Simulation summary

A vacant O site next to Y incorporated on the Zr sublattice in monoclinic ZrO2 (No. 14) (charge 0, spin 1/2, on the O site with 3 Zr at a mean 2.09 Å, about C1 symmetry, nucleus: Zr with 6 O at 2.05 to 2.27 Å, 3.49 Å from the atom with the most spin) was studied in r²SCAN on HSE06 geometries (remark: hardly checked against measurements for such a metal; the orbital term is left out, and may be large; the isotropic part lacks core polarization; in a test radical the isotropic part was over 25% off the all-electron value), where its axial ⁹¹Zr hyperfine coupling b (A∥ = a + 2b) equals -11.2 MHz. Within hybrid DFT (HSE06), Sc incorporated on the Hf sublattice next to F incorporated on the O sublattice in ordered Hf0.5Zr0.5O2 (No. 7) (polar orthorhombic phase, Hf and Zr in alternate (001) planes, charge -1, spin 1/2, on the O site with 2 Hf and 1 Zr at a mean 2.11 Å, about C1 symmetry, nucleus: Zr with 7 O at 2.06 to 2.26 Å, 3.52 Å from the atom with the most spin) (remark: hardly checked against measurements for such a metal; the orbital term is left out, and may be large; the isotropic part lacks core polarization) is found to have an axial ⁹¹Zr hyperfine coupling b (A∥ = a + 2b) of 1.10 MHz.